| formula | case | functional | remark | result |
|---|---|---|---|---|
| clean (110) surface of tantalum | Cl atom (in Cl3Ta; bonded to Ta) of reacted TaCl5 (split into Cl3Ta (on Ta) and 2 × Cl (on Ta)), surface coverage 0.81 nm⁻² | r2SCAN ΔSCF on r2SCAN+rVV10 geometries | its lab check passed, but had no case like this; other products may be lower | Cl 2p3/2 core-level binding energy (CLBE, Fermi-level reference, aligned to one measured peak) 198.63 eV |
| hydroxylated anatase TiO2(001), with 4.7 terminal OH per nm² | Cl atom (bonded to Hf, and to Ti of the surface; one of 3 alike) of intact adsorbed HfCl4, coverage 0.78 per nm² | r2SCAN ΔSCF on r2SCAN+rVV10 geometries | its lab check passed, but had no case like this; the real surface's full reconstruction is left out | Cl 2p3/2 core-level binding energy (CLBE, from the surface's pre-adsorption vacuum level, aligned to one measured peak) 204.25 eV |
| (-111)-oriented monoclinic HfO2 after surface hydroxylation (2.3 × 10¹⁴ terminal and 2.3 × 10¹⁴ bridging OH groups/cm²) | Cl atom (bonded to Hf; accepting an H bond from O) of intact adsorbed HfCp2Cl2, surface coverage 0.76 nm⁻² | r2SCAN ΔSCF on r2SCAN+rVV10 geometries | its lab check passed, but had no case like this | Cl 2p3/2 core-level binding energy (CLBE, from the surface's pre-adsorption vacuum level, aligned to one measured peak) 203.27 eV |
| bare Pt(111) | Cl atom (bonded to Hf) of intact adsorbed HfCl4, coverage 0.94 per nm² | PBEsol ΔSCF on r2SCAN+rVV10 geometries | its lab check passed, but had no case like this; a charge-transfer final state, so the main line may lie higher | Cl 2p3/2 core-level binding energy (CLBE, Fermi-level reference, aligned to one measured peak) 198.08 eV |
| pristine TiN (100) facet | Cl atom (bonded to Si, and to Ti of the surface; Cl-Si 2.35 Å, Cl-surface Ti 2.52 Å; one of 2 alike) of intact adsorbed SiMeCl3, surface coverage 0.86 nm⁻² | PBEsol ΔSCF on r2SCAN+rVV10 geometries | its lab check passed, but had no case like this; at best metastable, as a reacted form is lower | Cl 2p3/2 core-level binding energy (CLBE, Fermi-level reference, aligned to one measured peak) 199.46 eV |
| Si(111), with one Cl on each top Si atom | surface Cl atom (bonded to Si; 3.3 Å above the adsorbate-free surface's top heavy atom) beside reacted ClF3 (split into Cl (on Si), 2 × F (on Si) and Cl2FSi (with Cl2Si from the slab, with no bond to the surface)), coverage 0.87 per nm² | HSE06 ΔSCF on r2SCAN+rVV10 geometries | other products may be lower | Cl 2p3/2 core-level binding energy (CLBE, from the surface's pre-adsorption vacuum level, aligned to one measured peak) 206.24 eV |
| Ru(0001) surface with a 1/4 ML p(2×2) oxygen adlayer in hcp hollow sites | Cl atom (bonded to Al, and to Ru of the surface; one of 2 alike) of intact adsorbed AlMeCl2, surface coverage 0.99 nm⁻² | PBEsol ΔSCF on r2SCAN+rVV10 geometries | its lab check passed, but had no case like this | Cl 2p3/2 core-level binding energy (CLBE, Fermi-level reference, aligned to one measured peak) 198.83 eV |
| (10-10) surface of AlN with one OH group bound to each outermost aluminum atom and one hydrogen atom to each outermost nitrogen atom | Cl atom (bonded to Al; accepting an H bond from O) of intact adsorbed AlMe2Cl, surface coverage 1.08 nm⁻² | PBEsol ΔSCF on r2SCAN+rVV10 geometries | its lab check passed, but had no case like this; the surface is metastable, as it has a lower form | Cl 2p3/2 core-level binding energy (CLBE, from the surface's pre-adsorption vacuum level, aligned to one measured peak) 203.43 eV |
| clean (111) surface of iridium | Cl atom (bonded to W) of intact adsorbed WOCl4, surface coverage 0.98 nm⁻² | PBEsol ΔSCF on r2SCAN+rVV10 geometries | its lab check passed, but had no case like this; partly dissociated, with a bond stretched by over 18%; at best metastable, as a reacted form is lower; a charge-transfer final state, so the main line may lie higher | Cl 2p3/2 core-level binding energy (CLBE, Fermi-level reference, aligned to one measured peak) 198.14 eV |
| clean (0001) surface of cobalt | Cl atom (bonded to 3 Co of the surface; one of 2 alike) of the adsorbed product of the step TiCl3* → TiCl2* + Cl* (earlier: TiCl4 dissociates at its bond to Cl), surface coverage 1.19 nm⁻² | PBEsol ΔSCF on r2SCAN+rVV10 geometries | its lab check passed, but had no case like this; the product may have lower forms | Cl 2p3/2 core-level binding energy (CLBE, Fermi-level reference, aligned to one measured peak) 198.68 eV |